First-principles data

compound  space group  functional  minimum H–O interatomic distance [Å]  minimum As–O interatomic distance [Å]  minimum Cu–O interatomic distance [Å]
CuHAsO4·H2O  P-1, #2  r2SCAN+rVV10  0.97  1.66  1.92